non-crystalline Al$_2$O$_3$ layer over a non-crystalline In$_3$GaZn$_2$O$_8$ underlayer, O atom (bonded to 3 Al at 1.77 to 1.81 Å; 2.7 Å from the defect's centre; 1.1 Å into the amorphous Al2O3 from the interface) at an O vacancy (charge +2; 1.1 Å into the amorphous In3GaZn2O8 from the interface) in a stack / DFT-HSE06 (remark: one small model of the interface; includes a wider rearrangement of the stack) / IAO partial charge on O in the ground state: -0.89 e
non-crystalline Al$_2$O$_3$ layer over a non-crystalline InGaZn$_4$O$_7$ underlayer, added O atom (bonded to 1 O at 1.46 Å and 1 Al at 1.80 Å with an angle of 105°; 0.3 Å into the amorphous Al2O3 from the interface) at interstitial O (charge 0; 0.3 Å into the amorphous Al2O3 from the interface) in a stack / DFT-HSE06 (remark: one small model of the interface) / IAO partial charge on O in the ground state: -0.51 e
non-crystalline ZrO$_2$ layer over a non-crystalline Al$_2$O$_3$ underlayer, O atom (bonded to 2 Zr at 1.98 to 2.03 Å with an angle of 139°; 5.3 Å from the defect's centre; 5.2 Å into the amorphous ZrO2 from the other interface) at an O vacancy (charge +1; spin moment 1 μB; 1.8 Å into the amorphous ZrO2 from the interface) in a stack / DFT-HSE06 (remark: one small model of the interface) / IAO partial charge on O in the ground state: -0.77 e
Al$_2$O$_3$-covered Si(001), O atom (bonded to 3 Al at 1.84 to 1.88 Å; 3.0 Å from the defect's centre; 6.3 Å into the amorphous Al2O3 from the interface) at an O vacancy (charge +2; 3.8 Å into the amorphous Al2O3 from the interface) in a stack / DFT-HSE06 (remark: one small model of the interface; includes a wider rearrangement of the stack; an unsure alignment) / IAO partial charge on O in the ground state: -0.87 e